The (100) surface of BaY2NiO5 (Immm) (5.6 Å film) was studied in DFT-r2SCAN (remark: not the ground state), where its E_surf equals 1.49 J/m^2. The (100) surface of Ti5IrGa2 (I4/mmm) (11.3 Å film) was studied in r2SCAN+D3(BJ), where its E_surf equals 2.38 J/m^2. Within DFT-HSE06, CaTiO3 (10-11) (R-3) (8.7 Å thick layer) is found to have an E_surf of 0.96 J/m^2. MgScNiCu (110) (F-43m) (8.8 Å thick layer) was studied in DFT-r2SCAN, where its E_surf equals 1.34 J/m^2. Within DFT (LDA), YBiO3 (0001) (R-3) (9.8 Å thick layer) (remark: doubtful: it includes the strain energy of another functional's geometry) is found to have an E_surf of 0.91 J/m^2. The (001) surface of Ti8Nb (I4/mmm) (6.0 Å film) was studied in DFT-PBEsol, where its E_surf equals 1.82 J/m^2. Within WC, the (110) surface of SrBiF5 (C2/c) (8.4 Å film) (remark: doubtful: it includes the strain energy of another functional's geometry) is found to have an E_surf of 0.48 J/m^2. Fe2Co2Ni (11-20) (R3m) (7.4 Å thick layer) was studied in MACE-MPA-0 (machine-learned potential), where its E_surf equals 2.36 J/m^2. Within DFT (LDA), the (110) surface of IrAl3 (Pnma) (7.8 Å film) (remark: doubtful: it includes the strain energy of another functional's geometry) is found to have an E_surf of 1.65 J/m^2. Within DFT-PBEsol, BaAgSbSe3 (010) (P21/m) (4.2 Å thick layer) is found to have an E_surf of 0.40 J/m^2. MgPdAu6 (110) (Fmmm) (11.7 Å thick layer) was studied in DFT-HSE06 (remark: doubtful: it includes the strain energy of another functional's geometry), where its E_surf equals 0.91 J/m^2. Nb2VMo (110) (F-43m) (8.9 Å thick layer) was studied in DFT-PBEsol, where its E_surf equals 2.53 J/m^2. Within DFT-HSE06, CrNiP (010) (Pnma) (5.2 Å thick layer) (remark: not the ground state; doubtful: it includes the strain energy of another functional's geometry) is found to have an E_surf of 1.73 J/m^2. Ni3Ge2 (0001) (R-3m) (12.2 Å thick layer) was studied in r2SCAN+rVV10, where its E_surf equals 1.72 J/m^2. Within DFT-r2SCAN, Ir4Rh (10-11) (R-3m) (7.0 Å thick layer) is found to have an E_surf of 3.02 J/m^2. Within DFT-PBEsol, the (110) surface of Ca4Mg (P-421c) (14.9 Å film) is found to have an E_surf of 0.45 J/m^2.